Computed values

With r2SCAN+rVV10, we obtain for WF₆ on a bare zinc-blende-phase ZnS(110) slab (undissociated, 0.82 molecules/nm²) a minimum W-S distance between adsorbate W and surface S of 2.74 angstrom and a largest change in tungsten-fluorine bond length on adsorption of 0.076 angstrom.